Calculated properties

fluorinated α-Al2O3(0001), with 15.3 bridging F per nm², then modified (O replaced by 2 F: 0.7 per nm²), recoil ejection of AlF from the surface, kick along the outward normal to the group AlF as a whole, which has 3 Al-F bonds to the surface and whose Al lies 1.63 Å below the highest atom, 1.37 nm² cell at 0 K by r2SCAN => ⟨d(Al-F)⟩ to the surface before the kick 1.71 Å, intra-group Al-F bond length in the unkicked structure 1.63 Å, sum of Bader charges over the group's atoms prior to recoil 1.70 e, initial Bader charge of the Al recoil atom 2.53 e, avg. Bader charge (bonded F neighbors, pre-kick) -0.86 e